According to DFT-r2SCAN, the 24 In atoms in amorphous InGaZnO4 of low density (5.53 g/cm³) (defect-free, quenched sample 2) (remark: not checked against measurements; a learned potential made the glass) has an average initial-state In 1s binding energy shift of the 12 atoms coordinated by 5 O, relative to the average over all In atoms of 0.08 eV and an average initial-state In 1s binding energy shift of the 12 atoms coordinated by 6 O, relative to the average over all In atoms of -0.08 eV.